DFT results

With transition-state theory on rev-vdW-DF2//r2SCAN+rVV10, we obtain for the reaction OH* + PhPO3H2 → C6H6O3P* + H2O (with further changes of bonds; PhPO3H2 = phenylphosphonic acid) on a-HfO₂ slab with 6.7 surface OH per nm² (1.19 nm² slab cell, gas phase at 10 Pa) (remark: this method missed its lab check on sticking probabilities; one patch of a glass that a learned potential made; other bonds change too; with estimated vibrations) a log10 of the net rate per site in s⁻¹, ignoring competing reactions (150 °C) of 4.3, a log10 of the net rate per site in s⁻¹, ignoring competing reactions (250 °C) of 4.3, a log10 of the net rate per site in s⁻¹, ignoring competing reactions (350 °C) of 4.2 and a log10 of the net rate per site in s⁻¹, ignoring competing reactions (450 °C) of 4.2.

Calculations on the reaction [C5H5N]* + Ru(PhEt)(Et-chd) → [C5H5N]Ru(PhEt)* + Et-chd (Ru(PhEt)(Et-chd) = (1-ethyl-1,4-cyclohexadiene)(ethylbenzene)ruthenium) at a full inhibitor layer of pyridine (bound by pyridine → pyridine*; 2.5 per nm²) on bare Ru(0001) surface (1.57 nm² slab cell, gas phase at 10 Pa) with transition-state theory on optB88-vdW//r2SCAN+rVV10 (remark: not checked against measurements; a spectator ligand has slipped on or left its metal; from a constrained structure, not a true saddle; with estimated vibrations) yield a log10 of the net rate per site in s⁻¹, ignoring competing reactions (150 °C) of -11.1, a log10 of the net rate per site in s⁻¹, ignoring competing reactions (250 °C) of -9.0 and a log10 of the net rate per site in s⁻¹, ignoring competing reactions (350 °C) of -7.6.

With rev-vdW-DF2, we obtain for a single ruthenium atom substituted into the tungsten lattice 3.1 Å beneath the (100) face a height of Ru above the clean surface's top atoms of -3.07 Å, a displacement of Ru from the lattice site of 0.01 Å, a distance from Ru to the nearest W of 2.73 Å, a Bader charge of Ru of -0.63 e and a largest displacement of a host atom of 0.04 Å.

Calculations on tantalum nitride (Ta₄N₅) (space group I4/m) with rev-vdW-DF2 (remark: not checked against measurements) yield a harmonic free energy of formation at 200 °C (from solid Ta and N2 gas at 1 bar) of -0.985 eV/atom, a harmonic free energy of formation at 300 °C (from solid Ta and N2 gas at 1 bar) of -0.933 eV/atom and a harmonic free energy of formation at 400 °C (from solid Ta and N2 gas at 1 bar) of -0.881 eV/atom.

Calculations on COH* on Si-terminated Mo₅Si₃(110) with rev-vdW-DF2 yield a net Bader charge on the adsorbate of -0.53 e, a work function change on adsorption (one adsorbate per 1.01 nm²) of -0.28 eV and a highest harmonic wavenumber of the adsorbate of 3498 cm-1.

Calculations on the gas-phase reaction e + TiCl₃I → TiCl₂I + Cl⁺ + 2e with B2GP-PLYP-D3(BJ)//ωB97X-D3(BJ) (remark: not checked against measurements) yield a thermochemical threshold energy at 0 K of 16.99 eV.

Calculations on one Al adatom on defective free-standing monolayer 1T-PtSe₂ (one Pt vacancy) with RPBE on r2SCAN+rVV10 geometries (remark: the same calculation in r2SCAN+rVV10 missed its lab check; a much deeper state that heals the lattice may be missing; a lower state that displaces an atom of the sheet isn't counted) yield a binding energy (at its deepest site, against the free atom, positive if bound) of 3.93 eV and an energy relative to an adatom on the pristine sheet (at its deepest site) of -2.49 eV.

With vdW-DF2, we obtain for adsorbed F atom on the bare (110) surface of molybdenum (coverage of 0.89 nm⁻²) a shortest bond from adsorbate F to surface Mo of 2.18 Å.

With optB88-vdW//rev-vdW-DF2, we obtain for the reaction CH3N(CH3)CH2CHNCH3* → CH3N(CH3)CH2CNCH3* + H* on Si-terminated CoSi2(111) (remark: the same calculation in rev-vdW-DF2 missed its lab check) an activation barrier from the adsorbed reactant of 0.46 eV and an energy of the transition state relative to the gas-phase reactant of -1.58 eV.

Calculations on a Ga atom (bonded to 4 O; 3.41 Å from the defect) at interstitial H (charge -1; as a hydroxyl; nearest metals In at 2.7 Å, In at 2.8 Å, In at 2.8 Å, Ga at 2.9 Å and Zn at 3.3 Å) in amorphous oxide with a metal composition of In:Ga:Zn = 3:1:2 with r²SCAN (remark: not checked against measurements; a learned potential made the glass; it may ionize in a larger cell; metals trap two of the electrons, and in HSE06 such forms are almost never as stable as charge +1; without the cell's charged background, about 0.2 eV higher per unit of positive charge; with the core hole its sign may differ) yield an initial-state Ga 1s binding-energy shift (relative to its element's mean in the defect-free film) of -0.34 eV and an initial-state Ga 1s binding-energy shift (relative to the same atom without the defect) of -0.31 eV.

Calculations on NH adsorbed on α-quartz SiO2(0001) with 9.7 geminal silanols per nm² (coverage 0.70 per nm², intact) with r2SCAN+rVV10 (remark: at best metastable, as a reacted form is lower in r2SCAN+rVV10) yield a net Bader charge on the adsorbate of -0.47 e, a vacuum level shift on adsorption of -0.25 eV and a magnitude of the adsorbate's Hirshfeld spin moment of 0.00 μB.

With r2SCAN+rVV10, we obtain for aluminum–yttrium co-doped tetragonal Hf₀.₅Zr₀.₅O₂ (P42/nmc), on 3.12% and 3.12% of cation sites respectively, with 1.56% of O sites vacant as compensation (zero stress, one Hf₁₅Zr₁₅AlYO₆₃ special quasirandom structure (SQS)) (remark: the tetragonal cell is distorted, and is tetragonal only on average) a mean Born effective charge of Al of 3.18 e, a mean Born effective charge of Hf of 5.22 e, a mean Born effective charge of Zr of 5.34 e, a mean Born effective charge of Y of 3.97 e and a mean Born effective charge of O of -2.63 e.